r²SCAN predicts that Au4Sb (I4/m) has a plasma frequency of 5.59 eV, a rms Fermi velocity of 9.56 ×10⁵ m/s, a resistivity times mean free path of 15.7 ×10⁻¹⁶ Ω m², a lowest plasma frequency of 5.57 eV, a highest plasma frequency of 5.62 eV and a resistivity times mean free path along best axis of 15.1 ×10⁻¹⁶ Ω m². r²SCAN predicts that Rb2ZrH6 (Ama2, #40) has a volume of 14.6 Å³/atom. r²SCAN predicts that La6FeGe2 (P-62m, #189) has a net magnetic moment of 0.00 μB/atom. r²SCAN+rVV10 predicts that Ba3SnI2 (C2/m, #12) has a mean Bader basin volume (Ba) of 32.5 Å³, a mean Bader basin volume (Sn) of 63.3 Å³ and a mean Bader basin volume (I) of 56.8 Å³. r²SCAN+rVV10 gives La2AuAs (Cmcm, #63) a reflectance (450 nm) of 35 %, a reflectance (550 nm) of 35 %, a reflectance (633 nm) of 31 % and a reflectance (650 nm) of 32 %. HSE predicts that NaGaMo2O8 (C2/c, #15) has a calculated least direct gap of 5.33 eV and a calculated band gap with spin-orbit coupling of 5.18 eV. r²SCAN gives Ag2ZnInS4 (I-4, #82) a nearest neighbours (Zn–S) of 2.33 Å, a nearest neighbours (In–S) of 2.48 Å and a nearest neighbours (Ag–S) of 2.51 Å. r²SCAN gives Ta3SiN4 (Pm-3m, #221) a permittivity at 633 nm (ε1) of -17 and a permittivity at 633 nm (ε2) of 18. r²SCAN+U+rVV10 predicts that PbMgCrCl6 (Cc) has a net magnetic moment of 0.44 μB/atom. r²SCAN gives BaAl2O4 (P6322) a field gradient Vzz (Ba) of -12.9 ×10²¹ V/m², a field gradient's asymmetry (Ba) of 0.00, a quadrupole coupling size (Ba) of 73.6 MHz, a highest NQR line (Ba) of 36.8 MHz, a field gradient Vzz (Al) of 0.69 ×10²¹ V/m² and a field gradient's asymmetry (Al) of 0.00. r²SCAN predicts that Pd3CuAg (P-1, #2) has a nearest neighbours (Pd–Cu) of 2.64 Å, a nearest neighbours (Pd–Pd) of 2.65 Å and a nearest neighbours (Cu–Ag) of 2.76 Å. r²SCAN predicts that Sr3CrN3 (P6_3/m, #176) has a field gradient Vzz (Sr) of 3.81 ×10²¹ V/m², a field gradient's asymmetry (Sr) of 0.15, a quadrupole coupling size (Sr) of 28.1 MHz, a highest NQR line (Sr) of 4.67 MHz, a field gradient Vzz (Cr) of 13.2 ×10²¹ V/m² and a field gradient's asymmetry (Cr) of 0.00. r²SCAN predicts that Ta5Cu4Ge4 (I4/m, #87) has an electrons per atom (filled shells, Ta 5d) of 4.2, a band centre from the Fermi level (filled shells, Ta 5d) of -2.63 eV, an electrons per atom (filled shells, Cu 3d) of 9.7, a band centre from the Fermi level (filled shells, Cu 3d) of -3.73 eV, an electrons per atom (filled shells, Ge 4s) of 1.3 and a band centre from the Fermi level (filled shells, Ge 4s) of -10.19 eV. r²SCAN predicts that InSi23 (Pm-3n, #223) has a bulk modulus of 83 GPa. r²SCAN with spin–orbit coupling predicts that Ba2ZrTiO6 (Fm-3m, #225) has a valence spin splitting of 0.00 meV, a valence spin splitting coefficient α of 0.00 eV Å, a conduction split off energy of 0.039 eV, a conduction spin splitting of 0.00 meV and a conduction spin splitting coefficient α of 0.00 eV Å. r²SCAN gives HfCuIn (P6_3mc, #186) a field gradient Vzz (Hf) of -19.2 ×10²¹ V/m², a field gradient's asymmetry (Hf) of 0.00, a quadrupole coupling size (Hf) of 1567 MHz, a highest NQR line (Hf) of 336 MHz, a field gradient Vzz (Cu) of -0.13 ×10²¹ V/m² and a field gradient's asymmetry (Cu) of 0.00. HSE predicts that Rb12O5F2 (C2/m, #12) has a calculated least direct gap of 2.23 eV and a calculated band gap with spin-orbit coupling of 2.15 eV. r²SCAN predicts that La4CuAu3 (Pmm2, #25) has a width of hyperbolic range of 0.00 eV and a mean interband ε2 from 800 to 2500 nm of 39. r²SCAN gives theta-CuGa2 (P4/mmm, #123) a width of hyperbolic range of 0.00 eV and a mean interband ε2 from 800 to 2500 nm of 22. r²SCAN gives VAu (C2/m, #12) a log moment slope with log volume of 3.75 and a hydrostatic bulk modulus of 132 GPa. r²SCAN predicts that tin-119 Mössbauer spectra of SrCa4Sn15 (P4/mmm, #123) has a mean isomer shift against CaSnO3 or SnO2 of 2.59 mm/s. r²SCAN predicts that tetragonal Heusler Rh2FeSn has a log moment slope with log volume of 0.28 and a hydrostatic bulk modulus of 200 GPa. r²SCAN+rVV10 predicts that Y4SbAsSe2 (P2/m, #10) has a mean Bader basin volume (Y) of 16.1 Å³, a mean Bader basin volume (Sb) of 38.9 Å³, a mean Bader basin volume (As) of 33.8 Å³ and a mean Bader basin volume (Se) of 32.8 Å³. r²SCAN predicts that AgAl8 (I4/mmm, #139) has an interband ε2 (3 eV) of 9.5 and an interband ε2 (5 eV) of 1.9.